DFT results

Sr3Rh4Zn2 (C2/m, monoclinic) by DFT-PBEsol -> bulk modulus 78 GPa
WPt3Ni (C2/c, monoclinic) by DFT-PBEsol -> bulk modulus 296 GPa
HgS (C2, monoclinic) by PET-MAD-S 1.6+D3(BJ) (machine-learned potential) -> bulk modulus 28 GPa [experimental value: HgS (phase not stated): bulk modulus = 68.6 GPa]
Y6NiGe2 (P-62m, hexagonal) by DFT-r2SCAN -> bulk modulus 64 GPa
Mn6Fe3Co2Ni (Cm, monoclinic) by MEAM (force field) -> bulk modulus 164 GPa
PtCu2Al2 (P3m1, trigonal) by MACE-MPA-0 (machine-learned potential) -> bulk modulus 124 GPa
FeCuAl (P4/nmm, tetragonal) by PET-OMat-S (machine-learned potential) -> bulk modulus 127 GPa
Nb4W3 (R-3m) by DFT-PBEsol -> bulk modulus 241 GPa